## monoclinic ordered Hf<sub>0.5</sub>Zr<sub>0.5</sub>O<sub>2</sub> [No. 7], vacant Hf site paired with a W atom occupying a Hf lattice site, chemically ordered alloy, most stable configuration at every charge state
HSE06 hybrid DFT results
remark: it may have changed its form; not checked against measurements
change in defect formation energy at +2% biaxial strain in the (001) plane for charge state -2, with the Fermi level at the VBM: -322 meV